Computed values

Compound	Space group	System	Method	Remark	Result
model 2 of the a-SiO2/a-InGaZnO4 interface with a nearby O vacancy and added F	-	3.2 Å from interface 1 on the amorphous InGaZnO4 side	r²SCAN	one site in one model; a nearby site is lower; a lower state of another sort isn't counted; a lower structure may be missing; includes a wider rearrangement of the stack; not checked against measurements	binding energy (positive if bound) relative to interstitial F 7.0 Å into the amorphous InGaZnO4, Fermi level at the VBM of amorphous InGaZnO4 2.87 eV; binding energy (positive if bound) relative to interstitial F 7.0 Å into the amorphous InGaZnO4, Fermi level at mid-gap of amorphous InGaZnO4 3.41 eV
cubic ordered Si0.5Ge0.5	F-43m	lattice Si atom given an initial recoil energy, individual trajectory, 144-atom cell, T = 0 K, struck atom bound to 4 Ge atoms and given 18.8 eV of kinetic energy, directed about 3° from [100] and 53° from the direction of a bonding partner, Ge atom 4.2 Å forward along the recoil axis at a lateral offset of 1.8 Å	r2SCAN molecular dynamics	-	time of maximum potential energy 149.0 fs; PKA displacement at the potential energy maximum 5.69 Å; shortest Ge-Ge interatomic distance in the supercell during the trajectory 2.64 Å; d_min(Ge–Si) reached in the cell 1.90 Å; shortest Si-Si interatomic distance in the supercell during the trajectory 1.82 Å
wurtzite AlN with Mg on 16.7% of the cation sites and Ta on 8.33% of the cation sites	-	(0001) film at +3% biaxial strain, one quasi-random Al36Mg8Ta4N48 cell, lowest unconstrained path found for polarization reversal in 48 formula units	HSE06 on r2SCAN+rVV10 geometries	not checked against measurements	ferroelectric switching barrier 65.7 meV per formula unit
one Cd atom on unsupported monolayer h-BN with a four-atom pore (one B and its three neighbours missing)	-	-	HSE06+rVV10 on r2SCAN+rVV10 geometries	not checked against measurements	permeation barrier across the sheet, referenced to the landing site 2.47 eV
reactant-side complex on the gas-phase potential energy surface for MoO2Br2 + Si(OH)(NH2)3 → MoO(OSi(NH2)3)(OH)Br2	-	singlet; second reactant: a molecular model of a silanol on nitride; surface modeled: silicon nitride	ωB97X-D3(BJ)	-	r_H–O (bond cleaved in the reaction) 0.97 Å; MBO of the H–O bond that breaks in the reaction 0.92; Mo–O distance (bond formed in the reaction) 3.82 Å; Mo-O MBO (bond formed on reaction) 0.00; H–O distance (bond formed in the reaction) 2.04 Å; H-O MBO (bond formed on reaction) 0.03
wurtzite AlN co-doped with Ca (16.7% of cation sites) and Ta (8.33% of cation sites)	-	0 GPa, one Al36Ca8Ta4N48 quasirandom supercell, spatially uniform +P to −P switching through P6_3/mmc	r²SCAN	the same calculation in r2SCAN+rVV10 missed its lab check; real films switch at far lower fields	forward-switching intrinsic E_c, from the steepest gradient of the energy–polarization path 27.0 MV/cm; intrinsic coercive field from the maximum slope of the switching path, backward 24.7 MV/cm
α-cristobalite SiO2(101) with 4.9 NH2 per nm²	-	band of the N-H stretch of weakly hydrogen-bonded NH bonded to two Si (one mode per cell) at the reacting site after the step N-H* + SiMe3(NMe2) → N-SiMe3* + HNMe2, 1.6 nm² cell	GGA-PBEsol	not checked against measurements; one of several forms of this termination; the product may have lower forms	out-of-plane IR intensity per cell 9.8 km/mol
adsorbate-free monoclinic HfO2(001) surface	-	ordered monolayer of the thiol C18H38S (R-SH → RS* + H*, R = octadecyl, H* on a surface anion), 1-molecule cell, 3.79 molecules/nm²	rev-vdW-DF2	this kind of calculation missed its lab check	z_max(molecules) − z_max(uncoated surface), excluding H atoms 16.3 Å
Rh substituting for Mo in free-standing monolayer 2H-MoTe2	-	-	HSE	-	most stable charge state for E_F at midgap 0.00 e; stable charge state, max. 1 e; lower end of the range of stable charges -1 e
bare CoSi2(111), ending in a Si-Co-Si trilayer	-	surface Si atom (bonded to 3 Co and 3 Si, and to C of the adsorbate; level with the adsorbate-free surface's top heavy atom) beside reacted ZnEt2 (split into C2H5Zn (on Co and Si) and C2H5 (on Si)), coverage 0.91 per nm²	RPBE ΔSCF on r2SCAN+rVV10 geometries	its lab check passed, but had no case like this; other products may be lower	Si 2p3/2 BE (vs. E_F, one-point calibration to experiment) 99.05 eV; ΔBE(Si 2p3/2) vs. the substrate peak -0.45 eV
orthorhombic CMo2	Pbcn	Ni interstitial (Ni_i)	PBEsol on r2SCAN geometries	not checked against measurements	solution energy of Ni relative to bulk Ni 3.10 eV
freestanding (110)-oriented ZrO2 thin film 8 cation layers thick, cut from the ferroelectric orthorhombic Pca2_1 phase	-	polar axis: c, biaxial strain: -3%, adsorbates: none	r2SCAN+rVV10	not checked against measurements; it may have no barrier to the lower form; only metastable	mean QTAIM charge of the cations in cation plane 7 from the surface with the higher vacuum level 2.66 e; mean QTAIM charge of the cations in cation plane 8 from the surface with the higher vacuum level 2.59 e